Calculated properties

When a C atom (in C4H8O; bonded to 2 H and 2 C; C-C 1.51 to 1.52 Å) of reacted butanal (inserted into a surface Si-O bond) on a-SiO2 (4.1 OH/nm²) (surface coverage 0.69 nm⁻²) is calculated with PBEsol ΔSCF on r²SCAN+rVV10 geometries (remark: its lab check passed, but had no case like this; one small patch, and a learned potential made the glass; the surface is metastable, as it has a lower form; other products may be lower), the C 1s XPS binding energy referred to the vacuum level of the surface before adsorption and calibrated to a single measured peak is 290.48 eV.
We ran scalar-relativistic r²SCAN on a homonuclear pair of neutral barium atoms in isolation (Φ = V/VC, with VC the bare-nucleus Coulomb repulsion, lowest electronic state found) (remark: not checked against measurements) and found that its screening function Φ(R = 2.4 Å) is 0.000143, its screening function Φ(R = 2.6 Å) is 5.87e-05, its screening function Φ(R = 2.8 Å) is 1.29e-05, its screening function Φ(R = 3 Å) is -1.36e-05 and its screening function Φ(R = 3.25 Å) is -3.3e-05.
When the decomposition of CH2NH* into CHNH* and H* over Si/Ti-terminated TiSi2(131) in the C54 phase (lattice constants ordered a < b < c) is calculated with optB88-vdW//rev-vdW-DF2 (remark: the same calculation in rev-vdW-DF2 missed its lab check), the transition-state energy relative to the adsorbed reactant is 0.66 eV and the transition-state energy relative to the gas-phase reactant is -1.57 eV.
We ran HSE06 ΔSCF on r²SCAN+rVV10 geometries on an O atom (bonded to C, and to Ga of the surface) of intact adsorbed CO2 on a-InGaZnO4 (6.9 OH/nm²) (surface coverage 0.86 nm⁻²) (remark: its lab check passed, but had no case like this; one small patch, and a learned potential made the glass; the surface is metastable, as it has a lower form; at best metastable, as a reacted form is lower; a bond of the surface opens) and found that its O 1s XPS binding energy referred to the vacuum level of the surface before adsorption and calibrated to a single measured peak is 536.77 eV and its O 1s chemical shift referenced to the substrate's own O 1s line is 2.23 eV.